Task: estimate the PBEsol at r2SCAN's lattice result for N on Al's site in wurtzite AlN (P63mc) (charge +1, Cs symmetry).
Answer: average distance between the defect N atom and 3 neighboring N atoms 1.476 Å